DFT results

HSEsol gives a sheet of VSe2 (vanadium(IV) selenide) a maximum spin magnetic moment on a single atom of 1.373 μ_B.

PBE gives Sn5C3Ge2 [I-4m2] (pressure: 3 GPa) a unit-cell parameter a of 3.852 Å, a length of lattice vector c of 27.54 Å, a density of 6.298 g cm⁻³, an avg. NN distance rNN of 2.342 Å and an average distance from the Sn site to the atoms in its nearest-neighbour shell of 2.327 Å.

PBE predicts that In3AlO6 [R3] (+2.4% biaxial strain in the (10-10) plane) has a V/N of 12.3 Å³/atom.

GFN1-xTB (tight binding) predicts that Bi3SbTe6 [R3m] has a V/N of 30.3 Å³/atom.

MACE-MPA-0+D3(BJ) (machine-learned potential) gives Zn4GeSiO8 [I-4] an elastic stiffness constant C44 of 60.62 GPa, a ν_VRH of 0.360, a longitudinal sound velocity vl (polycrystalline) of 6.022 km/s, a vt (polycrystal) of 2.813 km/s and a θD from elastic constants of 412.0 K.

PET-OMat-S+D3(BJ) (machine-learned potential) gives ordered CdSe0.5Te0.5 [R3m] an elastic stiffness constant C44 of 9.31 GPa, a ν_VRH of 0.375, a longitudinal sound velocity vl (polycrystalline) of 3.219 km/s, a vt (polycrystal) of 1.440 km/s and a θD from elastic constants of 152.9 K.

PBE predicts that alpha-tin(II) oxide [P4/nmm] (-1.5% (001) biaxial strain) (remark: doubtful: it includes the strain energy of another functional's geometry) has a strain energy per atom of 9.856 meV/atom.

LDA gives Ca3Na2Te4 [P-43m] (remark: without LO-TO splitting) a highest phonon wavenumber at q = 0 (without LO–TO splitting) of 234 1/cm.

HSE06@PBE gives Hf2ZrSnO8 [Cmmm] (at 1.5 GPa) a calculated direct band gap of 4.570 eV.

PBEsol gives SnCsI2Br perovskite [P4/mmm] a unit-cell parameter a of 6.180 Å, a length of lattice vector c of 5.752 Å, a density of 4.424 g cm⁻³, an avg. NN distance rNN of 3.231 Å, a shortest I nearest-neighbour distance of 3.090 Å and a longest I bond length in the first coordination shell of 3.090 Å.

PBEsol predicts that SrSbP [P4/nmm] (+0.8% biaxial strain in the (001) plane) has a V/N of 28.5 Å³/atom.

PBEsol predicts that AlGaInSb3 [P3m1] (remark: doubtful) has a GH of 22.64 GPa, a Young's modulus (Voigt–Reuss–Hill average) of 58.78 GPa, an elastic stiffness constant C11 of 79.98 GPa, an elastic stiffness constant C12 of 38.81 GPa, an elastic stiffness constant C13 of 26.64 GPa and an elastic stiffness constant C33 of 93.12 GPa.